SiH2F2_ads on molybdenum (111) was studied in detailed balance with unit sticking on RPBE//rev-vdW-DF2 (remark: the same calculation in rev-vdW-DF2 missed its lab check on binding energies; some starts fell apart, so it may be short-lived), where its log10(kd/s⁻¹) for desorption at 200 °C equals 7.4, its log10(kd/s⁻¹) for desorption at 300 °C equals 8.9 and its log10(kd/s⁻¹) for desorption at 400 °C equals 10.0.